According to r²SCAN molecular dynamics, the recoil ejection of H from the surface of dimerized Si0.5Ge0.5(100) (2×1) precovered with one H per dimer atom and loaded with an additional 0.8 HCl per nm² (H atom 0.41 Å below the topmost atom, with 1 H-Ge bond to the surface, recoil along the outward surface normal, 1.22 nm² cell, 0 K) (remark: not checked against measurements) has an estimated residual outward kinetic energy of H after escape, for a recoil energy of 3.327 eV of 0.09 eV and an estimated residual outward kinetic energy of H after escape, for a recoil energy of 4.751 eV of 1.54 eV.